* bare (111) surface of Cu2O, ordered monolayer of the amine C8H19N (R-NH2 → RNH2*, R = octyl): BEEF-vdW on rev-vdW-DF2 geometries (remark: this kind of calculation missed its lab check; a non-stoichiometric surface may be more stable; at one density or more, not every molecule is bonded to the surface; at one density or more, includes a rearrangement of the surface) packing density with the lowest energy per molecule (out of 3.23 and 4.84) 3.23 molecules/nm²
* CCHCHCHCC* → CCCHCHCC* + H* on Al/Ni-terminated NiAl(110): harmonic transition-state theory on r²SCAN+rVV10//rev-vdW-DF2 (remark: the same calculation in rev-vdW-DF2 missed its lab check on barriers) log10 of the forward rate constant in s⁻¹ (200 °C) 4.5, log10 of the forward rate constant in s⁻¹ (300 °C) 6.0, log10 of the forward rate constant in s⁻¹ (400 °C) 7.1, log10 of the backward rate constant in s⁻¹ (300 °C, per site at unit coverages) 4.6
* gaseous MoBr2(CO)2, name: dibromodicarbonylmolybdenum: CCSD(T)//ωB97X-D3(BJ) (remark: not checked against measurements) vertical ionization energy 8.44 eV, adiabatic ionization energy 8.23 eV, vertical electron affinity 2.61 eV, adiabatic electron affinity 3.06 eV, anion vertical detachment energy 3.36 eV
* silicon (100)-(2×1) surface whose dimers each carry one NH2 and one H, with NH2 always on the same side of the row, etch step (*Si)2(*SiH)Si(NH2) + H2O(g) + H2O(g) → (*Si)(*SiH)Si(NH2)(OH) + *SiH + H2O(g) (H2O breaking the Si-Si back bond, with a second H2O as the proton's relay), 1.18 nm² cell: transition-state theory on rev-vdW-DF2//r²SCAN+rVV10 (remark: r2SCAN+rVV10 missed its lab check on barriers) log10 of the rate constant of crossing the barrier in s⁻¹ (from the adsorbed state, 25 °C) -15.6, log10 of the rate constant of crossing the barrier in s⁻¹ (from the adsorbed state, 250 °C) -4.1, log10 of the rate constant of crossing the barrier in s⁻¹ (from the adsorbed state, 600 °C) 2.0
* CHCHCHCHC adsorbed on Si-terminated t-MoSi2(112): optB88-vdW//rev-vdW-DF2 (remark: the same calculation in rev-vdW-DF2 missed its lab check; the surface itself rearranges) formation energy (against CH4(g) and H2(g)) 5.04 eV
* Cu9S5 (R-3m), r2SCAN structure: HSE06 + Boltzmann transport with a constant mean free path (remark: not checked against measurements) transverse orbital magnetoresistance Δρ/ρ (averaged over three axes, with field times mean free path at 100 T nm) 2.8 %, transverse orbital magnetoresistance Δρ/ρ (averaged over three axes, with field times mean free path at 1000 T nm) 73 %, longitudinal orbital magnetoresistance Δρ/ρ (averaged over three axes, with field times mean free path at 100 T nm) 2.3 %, longitudinal orbital magnetoresistance Δρ/ρ (averaged over three axes, with field times mean free path at 1000 T nm) 38 %
* bare Mo(110), ordered monolayer of the carboxylic acid C3H6O2 (R-COOH → RCOO* + ½ H2, R = ethyl), 4.77 molecules per nm², 1 per cell: rev-vdW-DF2 (remark: not checked against measurements) work function of the uncoated surface 4.85 eV
* an isolated pair of neutral H and Lu atoms, lowest electronic state found, positive if the Lu end is positive: scalar-relativistic r²SCAN dipole moment (0.7 Å apart) 0.51 D, dipole moment (0.8 Å apart) 0.72 D, dipole moment (0.9 Å apart) 0.81 D, dipole moment (1 Å apart) 0.79 D, dipole moment (1.1 Å apart) 0.74 D, dipole moment (1.2 Å apart) 0.71 D
* tantalum monocarbide (#225), point defect N_i, most stable site, N next to 1 C, N taken from N2 gas: r²SCAN (remark: not checked against measurements) solution energy (without zero-point energy) 3.90 eV, solution energy (with zero-point energy) 3.96 eV
* low-density a-InGaZnO4 model with ρ = 4.75 g·cm⁻³, O atom (of a hydroxyl; neighbours Zn at 1.96 Å (which has 4 O), Zn at 2.02 Å (4 O), In at 2.52 Å (5 O); H at 0.963 Å; 0.96 Å from the defect) at interstitial H (charge +1; as a hydroxyl; nearest metals Zn at 2.6 Å, Zn at 2.6 Å and In at 3.1 Å): r²SCAN with half a core hole (remark: such values missed their lab check; a learned potential made the glass) shift of the onset of the O K-edge absorption (relative to the same atom without the defect) 3.21 eV, shift of the centroid of the O K-edge absorption (relative to the same atom without the defect) 1.31 eV
* 180° DW on (11-20) in wurtzite-type Al0.958Sc0.042N, the armchair inversion boundary, one random arrangement of 240 sites: r²SCAN on r²SCAN+rVV10 geometries (remark: not checked against measurements) wall energy 269 mJ/m², mean barrier for the wall to move one step, held flat 294 mJ/m²
* gas-phase dissociative ionization e⁻ + SnH2(NMe3) → SnH(NMe3)⁺ + H + 2 e⁻: r²SCAN-D4//ωB97X-D3(BJ) (remark: not checked against measurements) thermochemical threshold energy at 0 K 8.66 eV
* reaction CH3CH* → CH3C* + H* on Ru/Si-terminated CsCl-type RuSi(110): RPBE//rev-vdW-DF2 (remark: not checked against measurements) reaction energy (each species adsorbed separately) -0.08 eV
* polar orthorhombic (Pca21) Hf0.5Zr0.5O2, (001) film at -3% biaxial strain, one quasi-random Hf16Zr16O64 cell, uniform polarization reversal through the tetragonal structure: HSE06 on r²SCAN+rVV10 geometries (remark: not checked against measurements) switching barrier 61.7 meV per formula unit
* first transition state of Ge-Si bond breaking in the aqueous etching of SiGe by HF (modeled with the GeH(SiH3)(OH)-SiH3 cluster), 3 further explicit waters, etchant at 1 mol/L, associative path; at this point: Ge-F forms and 4 H transfers: ωB97M-V/SMD//B3LYP-D4 Ge-Si Wiberg bond order (bond to the leaving group) 0.97, intrinsic atomic orbital charge on the central Ge 0.50 e, intrinsic atomic orbital charge on the leaving Si 0.44 e, Ge-F Wiberg bond order (forming bond) 0.22
* gas-phase ion-pair dissociation e⁻ + GeH2(GeH3) → GeH(GeH3)⁺ + H⁻ + e⁻: ωB97M-V//ωB97X-D3(BJ) (remark: not checked against measurements) thermochemical threshold energy at 0 K 9.82 eV